DFT results

ωB97X-D3(BJ) predicts that the transition state of the gas-phase ligand exchange AlF3 + SiH(CH3)3 → AlHF2 + SiF(CH3)3 (singlet path) has a breaking Al–F bond length of 1.75 Å, a Mayer bond order of the breaking Al–F bond of 0.71, a breaking Si–H bond length of 1.82 Å, a Mayer bond order of the breaking Si–H bond of 0.39, a distance between the Al and H atoms of the bond being made of 1.64 Å and a forming-bond Al-H Mayer BO of 0.56. ωB97X-D3(BJ) gives an intermediate of the gas-phase ligand exchange MoF5 + Al(N(CH3)2)3 → Mo(N(CH3)2)F4 + Al(N(CH3)2)2F (doublet, with both the old and the new bonds) an Al–F separation for the bond created by the reaction of 1.79 Å and a Mayer bond order of the new Al–F bond made by the reaction of 0.61. ωB97X-D3(BJ) predicts that the gas-phase protolysis AlF3 + CH3CH2OH → Al(CH3CH2O)F2 + HF has an Al–F interatomic distance for the bond that reacts in the first reactant of 1.64 Å, an Al–F Mayer bond order in the first reactant (reacting bond) of 1.15, a Hirshfeld partial charge on the Al atom of the first reactant of 0.86 e, a r(H-O) for the reacting bond of reactant 2 of 0.96 Å and a Mayer bond order in reactant 2 of the H–O bond involved in the reaction of 0.98. ωB97X-D3(BJ) predicts that the reactant complex of the gas-phase protolysis AlF3 + HBr → AlBrF2 + HF (singlet) has a r_Al–F (bond cleaved in the reaction) of 1.66 Å, an Al–F Mayer BO (bond cleaved in the reaction) of 1.07, a r_H–Br (bond cleaved in the reaction) of 1.43 Å, a H–Br Mayer BO (bond cleaved in the reaction) of 0.95, an Al–Br separation for the bond created by the reaction of 2.60 Å and a Mayer bond order of the new Al–Br bond made by the reaction of 0.41. ωB97X-D3(BJ) predicts that the gas-phase SiF(CH₃)₃···Al(CH₃)₃ adduct formed prior to ligand exchange to Si(CH₃)₄ and Al(CH₃)₂F (singlet state) has an Al–F separation for the bond created by the reaction of 2.04 Å and a Mayer bond order of the new Al–F bond made by the reaction of 0.29.